Calculated properties

DFT-LDA run on TiCoCu₂ (P4mm), (001) in-plane biaxial strain of +1% (remark: doubtful: it includes the strain energy of another functional's geometry) finished: strain energy = 6.856 meV atom⁻¹
HSE03 run on W₂MoReS₈ (P-6m2) finished: largest on-site spin moment = 0.670 μB
MACE-MPA-0 (machine-learned potential) run on MnFeCo (P3m1) finished: E_form = 0.05 eV per atom
DFT (PBEsol) run on CsLaMoO₅ (P4/nmm) finished: static εr = 11.3
r2SCAN meta-GGA run on CsCl-type caesium iodide, under 1.5 GPa pressure finished: computed Eg = 4.50 eV; vs lab value: CsI (Pm-3m) at ambient pressure: band gap 6.2 eV
PET-OMAD-S+D3(BJ) (machine-learned potential) run on Zn2Cl3Br (P-6m2) (remark: without LO-TO splitting) finished: highest optical phonon frequency at Γ = 311 cm⁻¹
rev-vdW-DF2 run on Pb₅Ge₃O₈ (Cm), under 1 GPa pressure finished: atomic volume = 16.8 Å³ per atom
MACE-MPA-0+D3(BJ) (machine-learned potential) run on ordered AlTe₀.₂₅Se₀.₅S₀.₂₅ (P3m1) finished: E_form = -0.59 eV per atom
r2SCAN meta-GGA run on Ta₂NbPN₂ (Pm) finished: atomic volume = 13.4 Å³ per atom
PET-OMAD-S (machine-learned potential) run on Sn3Pb3Si2 (P3m1) finished: C44 = 12.78 GPa
DFT (PBE) run on BaCaZr2O6 (P4/mmm) finished: atomic volume = 14.6 Å³ per atom
DFT (PBE) run on tetragonal lead(II) titanate (P4mm) finished: lowest ω_opt(Γ) (< 0 if imaginary) = 94.90 cm⁻¹, average ε∞ = 6.148; vs lab value: electronic permittivity 6.25
DFT (PBE) run on PbGe₃Si₂N₈ (Pm), uniaxial ε_[010] = -3.6%, ε⊥ = 0 (remark: doubtful) finished: hole eff. mass (directional harmonic avg.) = 1.553 m₀, strain energy = 20.03 meV atom⁻¹
DFT (PBEsol) run on ordered Hf₀.₅Zr₀.₂₅Ti₀.₂₅N (P2/m) finished: lattice parameter a = 5.447 Å, length of lattice vector b = 3.153 Å, c lattice constant = 5.454 Å, ρ_calc = 10.39 g/cc, mean nearest-neighbour distance = 2.215 Å, conventional-cell β = 109.5 degrees
DFT (PBE) run on ZrNbO₄ (R-3m), under uniaxial strain of -1.5% in the [11-20] direction finished: atomic volume = 10.9 Å³ per atom
r2SCAN meta-GGA run on Ag₂FeF₄ (P4₁22) finished: magnetization M = 0.59 μB/atom
DFT-LDA run on PbSiAs₂ (R3m), under 3 GPa pressure (remark: doubtful: the cell's symmetry or starting geometry may have kept it from a lower structure) finished: atomic volume = 25.3 Å³ per atom
r2SCAN meta-GGA run on ordered Cd₀.₂₅Hg₀.₂₅Zn₀.₅S (P3m1), (0001) in-plane biaxial strain of +1% finished: strain energy = 1.314 meV atom⁻¹, average of the two in-plane principal stresses (tension taken as positive) = 1.049 GPa
PBE+U run on Sr₃MnSnO₆ (R-3c) finished: atomic volume = 15.0 Å³ per atom
DFT-LDA run on ordered SnS₀.₂Se₀.₈ (R-3m) finished: atomic volume = 25.1 Å³ per atom
PET-OMat-S+D3(BJ) (machine-learned potential) run on B₄N₃P (P-6m2) finished: E_form = -0.29 eV per atom
DFT (PBE) run on TiBiFe2O6 (R3), -2.25% uniaxial strain along [11-20], other dimensions held (remark: doubtful: the cells may differ in a second way, such as a distortion that only some of them made, so their differences needn't come from the stated change) finished: mean nearest-neighbour distance = 1.978 Å, distance from oxygen to the closest atom in its first coordination shell = 1.920 Å, maximum first-shell O–neighbour separation r_max = 2.292 Å
DFT (PBE) run on Mg₃SeTe₂ (P3m1) finished: B0 = 37 GPa
r2SCAN meta-GGA run on GaAl₂ (P-3m1) finished: electronic density of states near the Fermi level (within about 0.2 eV) = 0.360 states/eV per atom, average Fermi velocity = 14.17 10⁵ m/s